- Hg2Cd5Zn2Te3Se6 in P1: r2SCAN+rVV10 mean atomic volume 29 Å³/atom
- Y2NF3 in I-42d: an estimate of Ce³⁺'s light (r2SCAN+U ΔSCF and a learned potential's force constants) estimated Stokes shift for trivalent cerium 0.18 eV, estimated FWHM of each of the two Ce³⁺ emission bands at 300 K 181 meV
- CuHf4Ge4Se12 in R3m: r2SCAN+D4 shear modulus G 24 GPa, Young's modulus 58 GPa
- gadolinium palladium oxide (Gd2Pd2O7) in P21, (001) face: r²SCAN surface energy 1.0 J/m²
- NiAu26HgTl14As4P24 in Pm: r²SCAN shear modulus G 21 GPa, Young's modulus 58 GPa
- SrY2Sc2Si2S in P4/nmm, compare: mixture: DFT-LDA volume in the local-density approximation 22.47 Å³/atom, E_form calculated within the LDA -1.084 eV atom⁻¹, largest atomic magnetic moment in the local density approximation 0.00 μB
- ordered Na0.75Li0.25PtAsS2 in P1: HSE computed bandgap 2.4 eV
- tungsten technetium cobalt boride (WTcCo2B2) in Pmc21: r²SCAN density 11.78 g/cm^3, ΔE vs. competing phases 4 meV/atom, cohesive energy E_c 6.33 eV atom⁻¹, D(E_F) 0.57 per eV per atom
- lanthanum yttrium oxide (LaYO3) in C2/m: a learned potential, on slabs that it relaxed and DFT didn't area-weighted surface energy of the Wulff shape (MLIP-relaxed slabs, no DFT relaxation) 1.06 J/m², relative area of the predominant {hkl} family on the equilibrium crystal shape (ECS), from MLIP-optimized slabs without DFT reoptimization 26 %, Wulff shape flatness (MLIP-relaxed slabs, no DFT relaxation) 1.12, Wulff shape elongation (MLIP-relaxed slabs, no DFT relaxation) 1.09, ECS sphericity from MLFF-relaxed slabs without DFT relaxation 0.91
- zinc tantalum oxide (Zn4Ta2O9) in P-3c1: r2SCAN+rVV10 computed bandgap 3.5 eV
- tantalum niobium gallium carbide (TaNb2Ga2C2) in P63/mmc, (0001) face: r²SCAN surface energy 1.5 J/m²
- iron titanium nitride (FeTiN2) in R3m, (01-12) face, slab: large: RPBE energy of fluorine adsorption with the revised Perdew–Burke–Ernzerhof (RPBE) functional -0.82 eV
- zinc hafnium nitride (Zn19Hf20N40) in Cm, hydrogen interstitial defect: r²SCAN binding energy of a single interstitial H atom 1.10 eV, relaxation volume of one H interstitial -1.4 Å³, H-induced change in net cell magnetic moment (one atom added) 1 μB
- lanthanum tungsten nitride (LaWN3) in P-1, ISPIN = 1: r²SCAN ΔH_f -1.2 eV atom⁻¹
- sodium tantalum tungsten sulfide (Na5TaWS8) in P-4: HSE computed min. direct gap 2.52 eV
- strontium magnesium telluride (SrMg2Te3) in Pnma: r2SCAN+rVV10 magnetization M 0.0 μB per atom